Calculated properties

Formula & System & Functional & Remark & Energy relative to AbCaB CbAcB stacking [meV per unit cell] & Perpendicular distance between facing atomic planes of neighbouring layers [Å] \\
\hline
antiparallel bilayer of Sb2Te3 in AbCaB BaCbA stacking & registry given bottom first, anions in caps & LDA & not checked against measurements & 174.00 & 3.733 \\